Simulation summary

HgCdMg4S6 (space group P1) / evGW0@r2SCAN / calculated band gap 3.76 eV
VBaO3 (space group Pm-3m) / DFT (PBEsol) / density of states within about 0.2 eV of the Fermi level 0.348 states/eV per atom / spin polarisation near the Fermi level 12.82 %